With r2SCAN+SOC, we obtain for the point defect Ga_In in face-centered tetragonal In (1/32 substitution) a N(E) within ~0.4 eV of E_F of 0.395 states/eV per atom.
With PBEsol, we obtain for the point defect v_Y (q = 0) (next to 2 P and 3 S) in Y₈P₃S₄ (C2/m) (30-atom supercell) a N(E) within ~0.4 eV of E_F of 0.365 states/eV per atom.
Calculations on YPd₉In₂ (P4/mmm) with vdW-DF2 yield a N(E) within ~0.4 eV of E_F of 0.679 states/eV per atom.
Calculations on the point defect Ta_Nb in YNbN₂ (P6₃/mmc) (1/8 substitution) with r²SCAN (remark: doubtful: the average over energy may be far from the value at the Fermi level itself, and can even change the other way) yield a N(E) within ~0.4 eV of E_F of 0.023 states/eV per atom.
With revTPSS, we obtain for the point defect In_Au in TaFe₄Au (F-43m) (1/4 substitution) a N(E) within ~0.4 eV of E_F of 0.839 states/eV per atom, a DOS spin polarization near E_F of -20.57 %, a total spin magnetic moment of the cell of 27.56 Bohr magnetons and a maximum local spin moment of 1.934 Bohr magnetons.
With HISS, we obtain for Mg₃La₃Au₂In (P31m) a N(E) within ~0.4 eV of E_F of 0.612 states/eV per atom.
Calculations on the point defect Fe_Cr (site 2 of 4) in Ta₃Cr₈Ga (P3m1) (1/24 substitution) with optB88-vdW yield a N(E) within ~0.4 eV of E_F of 0.882 states/eV per atom.
Calculations on La₄Sn₃ (I-43d) with HISS yield a N(E) within ~0.4 eV of E_F of 0.377 states/eV per atom.